Within r2SCAN meta-GGA, SrAu3Sc4O12 (space group Im-3) is found to have a wavelength of the reflectance dip of 750 nm and a reflectivity at the dip wavelength of 13 %.
ZrCo4Ag (space group #216) was studied in r2SCAN meta-GGA, where its wavelength of the reflectance dip equals 400 nm and its reflectivity at the dip wavelength equals 50 %.
TaZnGa2 (space group I-4m2) was studied in r2SCAN meta-GGA, where its wavelength of the reflectance dip equals 540 nm and its reflectivity at the dip wavelength equals 42 %.
Within r²SCAN+U, Sr8Fe8O23 (space group I4/mmm) is found to have a wavelength of the reflectance dip of 530 nm and a reflectivity at the dip wavelength of 20 %.